Simulation summary

Calculations on ordered Ta₀.₂₅Nb₀.₇₅Co₂ (space group P3m1) (ferromagnetic (112̄0) planes stacked antiferromagnetically) with DFT-PBEsol yield a density of 10.57 g/cm³ and a mean distance to the nearest neighbour of 2.471 Å.